Zr2SnSe3Te3 (space group P3m1), on the lattice of Zr2TiSe3Te3 / rVV10 / softest optical mode frequency at q = 0 (negative if unstable) 16.19 cm^-1